{"formula": "O-deficient, In-doped monoclinic HfO2 (P21/c), 6.25% of cation sites holding In and 1.56% of O sites empty for charge neutrality", "case": "epitaxial constraint: polar phase (001), biaxial strain +2%, orientation of lowest energy for this phase, 1 SQS, Hf30In2O63", "xc": "DFT-PBEsol", "remark": "not checked against measurements", "relative energy (polar Pca2_1 film = 0) [meV per formula unit]": -88.8}
{"formula": "diamond-cubic germanium", "case": "Bi-Ga pair (Bi_Ge–Ga_Ge), at the measured lattice, charge 0, atom: Ge with 1 Ga at 2.40 Å and 3 Ge at 2.44 Å, 2.4 Å from the defect", "xc": "r2SCAN ΔSCF", "remark": "such values missed their lab check; one k-point can split like atoms by about 0.3 eV", "ΔEB(Ge 2p) relative to the perfect crystal [eV]": -0.28, "initial-state Ge 2p binding-energy shift with respect to the pristine crystal [eV]": -0.26, "final-state term of the Ge 2p CLS (referenced to the defect-free bulk) [eV]": -0.02}
{"formula": "(101)-oriented alpha-cristobalite SiO2 with 4.9 Q3 Si-OH surface sites per nm²", "case": "band of the O-H stretch of hydrogen-bonded OH bonded to Si (2 modes per cell) at the reacting site before the step Hf-O-H* + AlMe3 → Hf-O-AlMe2* + CH4 (earlier: HfCl4 binds at O-H and loses Cl as HCl, then H2O replaces the grafted group's Cl with OH, releasing HCl (three times)), slab model with a cell area of 1.6 nm²", "xc": "DFT-PBEsol", "remark": "such values missed their lab check in r2SCAN+rVV10", "intensity-weighted band center in the harmonic approximation [1/cm]": 3069}
{"formula": "hydroxylated α-Al2O3(0001), with 15.3 bridging OH per nm²", "case": "band of the bend of OH bonded to two Al (the 2nd highest in wavenumber of 3 such; one mode per cell) at the reacting site after the step O-H* + SiPh(OMe)3 → O-SiPh(OMe)2* + MeOH, 1.4 nm² cell", "xc": "DFT-PBEsol", "remark": "such values missed their lab check in r2SCAN+rVV10; the product may have lower forms", "vibrational frequency in the harmonic approximation [1/cm]": 882}
{"formula": "beta-Si3N4", "sg": "P63/m", "case": "Cd on Si's site, charge 0, spin 1, about Cs symmetry", "xc": "PBEsol on HSE06 geometries", "total cadmium spin population [electrons]": 0.04, "total nitrogen spin population [electrons]": 1.93, "total silicon spin population [electrons]": 0.03}
{"formula": "oxygen vacancy in amorphous Ga–Zn–O (Ga:Zn = 1:1)", "case": "S4 (162-atom structural model)", "xc": "HISS + transition-state theory with r2SCAN prefactors", "remark": "a learned potential made the glass; not checked against measurements; corrected for the glass's own relaxation", "log10 diffusion coefficient (cm²/s) of the defect with charge +2 at T = 100 °C": -28.9, "log10 diffusion coefficient (cm²/s) of the defect with charge +2 at T = 200 °C": -22.9, "log10 diffusion coefficient (cm²/s) of the defect with charge +2 at T = 300 °C": -19.0, "log10 diffusion coefficient (cm²/s) of the defect with charge +2 at T = 400 °C": -16.4}
{"formula": "In-Ga-Zn oxide (amorphous, 1:4:1 metal atomic ratio)", "case": "Ga atom (bonded to 4 O at 1.83 to 1.91 Å) (the 3rd highest in coupling of 3 such), pristine, quenched model 8", "xc": "DFT-r2SCAN", "remark": "such values missed their lab check; a learned potential made the glass", "⁷¹Ga C_Q [MHz]": -20.1, "η (EFG)": 0.30}
{"formula": "monoclinic HfO2(-111) with hydroxyl coverages of 2.3 OH/nm² (terminal) and 2.3 OH/nm² (bridging)", "case": "reaction O-H* + Cu(hfac)2 → O-Cu(hfac)* + Hhfac (first ligand exchange), 1.31 nm² simulation cell", "xc": "r2SCAN+rVV10", "remark": "not checked against measurements", "net reaction energy including product desorption, from separated reactants to separated products [eV]": -0.30, "energy change from the separated reactants to the separated products, at the energetically preferred site found [eV]": -0.46, "energy change from separated reactants to products still adsorbed on the surface [eV]": -1.60, "E_des (product) [eV]": 1.30}